First-principles data

Crystal; Symmetry; Theory; Mean atomic volume [A^3/atom]
CuScSe2; P3m1; PBEsol; 20.3
Co-Ni-Pd compound Co2NiPd; P4/nmm; PET-OMat-S (machine-learned potential); 12.0